- In4BSb5 (Imm2): r2SCAN+D4+SOC cell volume per atom 30.8 Å3/atom